DFT results

model SiOCH: methylated a-SiO2, 2.8 Si-CH3 nm⁻², 1.4 OH nm⁻², pinacolborane adsorbed, 1.45 nm² cell by rev-vdW-DF2//r2SCAN+rVV10 (remark: not checked against measurements; one patch of a glass that a learned potential made; the slab may have a lower form) => E_ads of the molecule (negative = bound) -0.71 eV